Simulation summary

Crystal & Symmetry & System & Functional & Remark & Result \\
\hline
oxygen interstitial close to the amorphous Al$_{2}$O$_{3}$/amorphous In$_{3}$GaZn$_{2}$O$_{8}$ interface & - & 7.3 Å into the amorphous In3GaZn2O8 from interface 2, bonded to 1 In + 1 O + 1 Zn at charge +2, bonded to 2 In + 2 Zn at charge -2, Fermi level at the VBM of amorphous In3GaZn2O8, against O2 molecules & r2SCAN & one site in one model; not checked against measurements & formation energy of the +1 charge state 0.16 eV; formation energy of the 0 charge state 0.45 eV; formation energy of the -1 charge state 1.27 eV; formation energy of the -2 charge state 1.95 eV \\
one Cl atom replacing one O atom in amorphous Ga-Zn oxide (Ga:Zn atomic ratio 2:1) & - & averaged across sites, E$_{F}$ at the CBM, relative to half the Cl$_{2}$ and half the O$_{2}$ energies & HSE06 & a learned potential made the glass; not checked against measurements & energy required to form the defect in charge state +1 2.58 eV \\
Ru(0001) with a (2×2) O adlayer at quarter-monolayer coverage in hcp hollows & - & band of the C-C stretch of CH3 bonded to C (mixed with the skeletal bend at C bonded to three C and Pt; skeletal bend at Pt bonded to seven C and two Ru; one mode per cell) at the reacting site after the step Pt(MeCp)Me3 → Pt(MeCp)Me2* + Me*, cell area 1.0 nm² & rev-vdW-DF2 & such values missed their lab check in r2SCAN+rVV10; the product may have lower forms & ω$_{harm}$ 619 cm^-1 \\
reaction 1/2 [RhCl(PF3)2]2(g) → Rh(s) + 2 PF3(g) + 1/2 Cl2(g) & - & - & rev-vdW-DF2 & this method missed its lab check, putting depositions too far uphill & Gibbs free energy of reaction at 300 °C and 1 bar partial pressure of each gas -0.07 eV \\
amorphous In-Ga mixed oxide with a molar In-to-Ga ratio of 1:2 & - & O atom (bonded to 3 In and 1 Ga at 1.99 to 2.16 Å), quenched structure 6, no defects & r2SCAN & such values missed their lab check; a learned potential made the glass & ¹⁷O quadrupolar coupling constant C_Q 2.74 MHz; EFG asymmetry parameter η 0.60 \\
Ta2Si & I4/mcm & free-standing 0.85 nm diameter [001] nanowire, 18 atoms per repeat, as Ta12Si6 & PBEsol on rescaled r²SCAN geometries & functionals differ widely on its moments & DOS at E$_{F}$ 0.710 states/(eV atom) \\
amorphous oxide with a metal composition of In:Ga:Zn = 5:1:6 & - & O atom (bonded to 3 In and 1 Zn; 3.98 Å from the defect) at an O vacancy holding two H (charge 0; as two H on metals; the missing O was bonded to 4 Zn; nearest metals Zn at 1.9 Å, Zn at 1.9 Å, Zn at 1.9 Å, Zn at 2.2 Å and Ga at 3.5 Å) & r2SCAN & such values missed their lab check; a learned potential made the glass & ¹⁷O quadrupolar coupling constant C_Q 2.23 MHz; EFG asymmetry parameter η 0.56 \\
zb-AlN with 4.17% As on the anion sublattice & - & unstrained Al$_{48}$N$_{46}$As$_{2}$ supercell & r²SCAN+rVV10 & not checked against measurements & energy above the wurtzite phase 55.4 meV per formula unit \\
polar orthorhombic (Pca21) Hf0.5Zr0.5O2 with Mg on 6.25% of the cation sites and compensating vacancies on 3.12% of the O sites & - & (001) film at -2% biaxial strain, one quasi-random Hf15Zr15Mg2O62 cell, uniform polarization reversal through the tetragonal structure & r²SCAN+rVV10 & - & transition-state volume per cation 32.47 Å^3; calculated bandgap (at the transition state) 4.4 eV \\
carbon-depositing step CCCHCHCC* → CCHCHCC* + C* on the (100) face of iridium & - & - & r²SCAN+rVV10//rev-vdW-DF2 & the same calculation in rev-vdW-DF2 missed its lab check & forward activation barrier from the adsorbed reactant 1.42 eV \\
the first intermediate in the aqueous cleavage of the Ge-O bond of Ge(OH)3-OGe(OH)3 (a cluster model of GeO2) by H3PO4 & - & 1 further explicit water, etchant at 1 mol/L, associative path; at this point: adduct & B3LYP-D4/C-PCM & - & length of the Ge–O bond to the leaving group 1.804 Å \\
ordered AlSb$_{0.75}$As$_{0.25}$ & P$\bar{4}$3m, #215 & point defect C$_\text{Al}$, atomically ordered alloy, each species in equilibrium with its pure elemental phase & r²SCAN+rVV10 with HSE06 band edges & not checked against measurements & ΔH$_{f}$ (E$_{F}$ = E$_{VBM}$ + E$_{g}$/2) 4.85 eV; lowest-formation-energy charge state at midgap 1 e \\
Co(acac)2 + O → Co(CH$_{3}$C(O)CHC(CH$_{2}$)O)(acac) + OH in the gas phase & - & acac: acetylacetonate & ωB97X-D3(BJ) & - & activation entropy at 298 K and 1 bar (from separated reactants, sextet path) -129.3 J/(mol K); zero-point contribution to the activation enthalpy (from separated reactants, sextet path) -12.1 kJ/mol \\
AlN & P6$_{3}$mc, #186 & O substituting for N at a c-type threading screw dislocation (TSD), pure screw, b = [0001] along its own line, minimum-energy core found, single defect in a cell 10.0 Å long along the line & r2SCAN & not checked against measurements & +1/0 charge-state transition energy at the dislocation core, referenced to the bulk valence band edge 2.76 eV; 0/-1 charge-state transition energy at the dislocation core, referenced to the bulk valence band edge 2.88 eV; charge transition level ε(+1/-1) in the bulk, relative to the VBM 4.61 eV \\
ordered Hf$_{0.5}$Zr$_{0.5}$O$_{2}$ & Pc, #7 & H$_\text{i}$-W$_\text{Hf}$ associate, total magnetization (μB): 1 for q = +2, 2 for q = +1, metastable minimum for q = +1 & HSE06 & the pair isn't bound at some charges; the host also self-traps holes; from an extrapolated curve; such barriers missed their lab check, and real ones can be far lower & E$_{b}$,p (classical, CC diagram, q = +1 before capture) 1.61 eV \\
reaction MoH2Cp2* + O* → MoH2(Cp)* + cyclo[CH(O)CHCHCHCH]* on Mo(321) & - & - & harmonic transition-state theory on optB88-vdW//rev-vdW-DF2 & the same calculation in rev-vdW-DF2 missed its lab check on barriers; an adsorbate's ring lies on the surface, and has nearly left its metal; the path's real top is probably higher; only an estimate, as no saddle converged & base-10 logarithm of the per-site forward rate constant in s⁻¹ at 200 °C and unit coverages -12.1; base-10 logarithm of the per-site forward rate constant in s⁻¹ at 300 °C and unit coverages -7.7; base-10 logarithm of the per-site forward rate constant in s⁻¹ at 400 °C and unit coverages -4.7 \\
gaseous CoCl2(OH2) & - & name: aquadichlorocobalt & binary-encounter-Bethe (BEB) theory on G0W0 levels//ωB97X-D3(BJ) & not checked against measurements & total electron ionization cross section at 100 eV 12.3 Å²; total electron ionization cross section at 200 eV 10.3 Å²; total electron ionization cross section at 500 eV 6.43 Å²; total electron ionization cross section at 1000 eV 4.01 Å² \\
oxidation of Si(SiH$_{3}$)$_{2}$(OH)-H at its Si-H bond by H$_{2}$O$_{2}$ with F⁻ ions in aqueous solution (cluster model of Si) & - & 3 additional explicit water molecules, 1 M preassociated etchant, stepwise oxidation & ωB97M-V/C-PCM//B3LYP-D4 & this method missed its lab check; the change with temperature is unreliable & log10 of the per-bond transition state theory rate in s⁻¹ at 80 °C with 1 M preformed etchant complex -1.9 \\
cubic Y$_{2}$O$_{3}$ & Ia$\bar{3}$, #206 & Zr$_\text{Y}$-Si$_\text{Y}$ associate, charge +1, spin 1/2, on the Y site with 6 O at a mean 2.28 Å and the Y site with 6 O at a mean 2.28 Å, about C1 symmetry, nucleus: O with 3 Y at 2.25 to 2.28 Å and 1 Zr at 2.27 Å, 2.27 Å from the atom with the most spin & PBEsol on HSE06 geometries & this charge is never the stable one & ¹⁷O Fermi contact term -12.0 MHz; ¹⁷O anisotropic hfi parameter (A∥ − a)/2 -3.90 MHz; ¹⁷O NQCC -1.16 MHz; integrated spin magnetization in the atom's Voronoi volume 0.065 electrons \\
amorphous oxide with a metal composition of In:Ga:Zn = 1:3:2 & - & O atom (neighbours Ga at 1.84 Å (which has 4 O), Zn at 2.01 Å (4 O), In at 2.05 Å (5 O)), pristine structure from quench run 5, 1 eV line broadening, absolute energy scale set by the measured peak of ZnO & r²SCAN with half a core hole & such values missed their lab check; a learned potential made the glass & photon energy at which the O K-edge absorption cross section first reaches 0.25 Mb 531.81 eV; center of mass of the O K-edge XAS spectrum between 528 and 548 eV 538.88 eV; photon energy at the only peak of the oxygen K-edge X-ray absorption spectrum 537.7 eV \\
amorphous In-Ga mixed oxide with a molar In-to-Ga ratio of 2:1 & - & O atom (bonded to 1 In and 2 Ga; 3.47 Å from the defect) at interstitial H (charge -1; as H on metal; nearest metals In at 1.8 Å, Ga at 2.5 Å, Ga at 2.8 Å, Ga at 2.9 Å and Ga at 3.0 Å) & r2SCAN & not checked against measurements; a learned potential made the glass; usually not the lowest form at this charge; includes a lasting rearrangement of the glass; without the cell's charged background, about 0.2 eV higher per unit of positive charge; with the core hole its sign may differ & initial-state contribution to the O 1s binding energy shift from the average over O atoms in the defect-free film 0.52 eV; change in the atom's initial-state O 1s binding energy on introducing the defect 0.24 eV \\
amorphous In-Ga-Zn oxide (In:Ga:Zn = 4:1:1) & - & Zn atom (bonded to 4 O; 3.68 Å from the defect) at an O vacancy with one H 4.0 Å away (charge -1; as H on metal; the missing O was bonded to 4 In; the metals nearest to the vacant site are In at 1.7 Å, In at 1.9 Å, In at 2.0 Å, Zn at 3.7 Å and Ga at 3.8 Å) & r2SCAN & such values missed their lab check; a learned potential made the glass; metals trap two of the electrons, and in HSE06 such forms are almost never as stable as charge +1 & ⁶⁷Zn quadrupolar coupling constant C_Q -25.6 MHz; EFG asymmetry parameter η 0.26 \\
acetylacetone (enol) adsorbed on graphite(0001) & - & molecular adsorbate, areal density 0.77 nm⁻² & r²SCAN+rVV10 & - & E$_{ad}$ (negative values indicate attraction to the surface) -0.62 eV \\
diamond-cubic Ge & Fd-3m & Cd on Ge's site, at the measured lattice, charge 0, spin 1, about C3v symmetry, nucleus: Ge with 4 Ge at 2.44 to 2.45 Å, 3.93 Å from the atom with the most spin, mean of 3 alike & r²SCAN on HSE06 geometries & probably depends on the cell's size; sensitive to the k-mesh; the isotropic part lacks core polarization & isotropic ⁷³Ge hyperfine constant -1.51 MHz; uniaxial part (A∥ − A$_{iso}$)/2 of the Ge-73 hyperfine tensor -0.70 MHz \\
one Pt adatom on strained Al(111) (ε$_{xx}$ = ε$_{yy}$ = +1.5%) & - & - & RPBE & the same calculation in r2SCAN+rVV10 missed its lab check on metal adatoms; the adatom is metastable, as it's lower once it enters or rearranges the surface & adsorption energy referenced to the isolated gas-phase atom (negative if bound) -5.743 eV \\
first transition state in the aqueous cleavage of the Hf-O bond of Hf(OH)3-OSi(OH)3 (a cluster model of a silicate of Hf) by H3PO4 & - & 3 further explicit waters, etchant at 1 mol/L, a path on which the metal first binds the new group; at this point: Hf-O forms & ωB97M-V/SMD//B3LYP-D4 & - & Wiberg bond index (WBI) for the incipient Hf–O bond 0.10 \\
hydroxylated (001) face of anatase-phase TiO$_{2}$ bearing 4.7 terminal OH groups per square nanometer & - & Si atom (in Cl5Si2; bonded to 2 Cl and Si, and to O of the surface) of the adsorbed product of the step O-H* + Si2Cl6 → O-Si(SiCl3)Cl2* + HCl (SiCl3 = trichlorosilyl), adsorption density 0.78 nm⁻² & r²SCAN ΔSCF on r²SCAN+rVV10 geometries & not checked against measurements; the real surface's full reconstruction is left out; the product may have lower forms & Si 2p3/2 BE shift (reference: Si attached to Si and 3 Cl in Si$_{2}$Cl$_{6}$ vapor) -1.43 eV; initial-state contribution to the Si 2p3/2 core-level shift relative to Si bonded to 3 Cl and Si in gas-phase Si$_{2}$Cl$_{6}$ -0.49 eV; core-hole screening contribution to the Si 2p3/2 binding energy shift with respect to Si bound to 3 Cl and another Si in gaseous Si$_{2}$Cl$_{6}$ -0.94 eV \\
NiAl & Pm-3m & randomly placed Mo atoms on Ni sites, 2.8 per 100 lattice sites, or 6% of the Ni sites & LDA on PBEsol geometries & - & DOS at E$_{F}$ 0.42 states/(eV atom) \\
ZrN(100) surface carrying 14.3 adsorbed oxygen atoms per nm², with no adsorbates beforehand & - & removal of one surface atom as ZrO2(g), 0.84 nm² surface cell & rev-vdW-DF2//r²SCAN+rVV10 & not checked against measurements; a rebuilt layer, which a real surface needn't reach; an upper bound; the slab may be too thin & E$_{rem}$, lowest value among the sites found, any ligands sourced from the surface 8.27 eV \\
O vacancy near the interface of an amorphous SiO$_{2}$ layer on a MoS$_{2}$ monolayer & - & distance to interface 2 = 4.0 Å, in a-SiO$_{2}$, Si coordination number 2 & HISS & one site in one model; the same calculation in HSE06 missed its lab check & U_eff (q = +1) -0.31 eV \\
the gas-phase dissociative ionization e⁻ + La(NMe2)3 → La(NMe2)2⁺ + NMe2 + 2 e⁻ & - & - & B2GP-PLYP-D3(BJ)//ωB97X-D3(BJ) & not checked against measurements & 0 K thermochemical limit for the reaction 8.04 eV \\
interstitial H at the coincidence interface of B20 CoSi(001) with Ti-terminated TiN(111) & - & one solute atom per 1.15 nm², matched at 6:15 surface cells, rotated by 0°, TiN strained by 1.5% and -2.4% & r2SCAN & not checked against measurements; an idealized interface, with no sites tried inside the TiN; r2SCAN probably overstates its magnetism; the host has moments that may be an artifact; the interface was relaxed in a higher electronic state & ΔE$_{seg}$ for the preferred segregation site, vs an interstitial site in bulk CoSi (<0 = bound) -1.20 eV \\